Calculated properties

At the TASK on r2SCAN geometries level, Zn2SnO4 (P4122) with Ti on 6.25% of the Zn sites (1.5×10²¹ cm⁻³) (periodic array of neutral dopants, site beside 6 O, at the undoped r2SCAN lattice, site symmetry 2, no spin-orbit coupling) (remark: not checked against measurements) shows a mean energy of the third-lowest majority-spin Ti d level in the conduction band (above the valence band edge) of 4.48 eV, a bottom of the third-lowest majority-spin Ti d level in the conduction band (above the valence band edge) of 4.34 eV, a top of the third-lowest majority-spin Ti d level in the conduction band (above the valence band edge) of 4.74 eV, a filling of the third-lowest majority-spin Ti d level in the conduction band of 1 % and a share on Ti of the third-lowest majority-spin Ti d level in the conduction band of 81 %.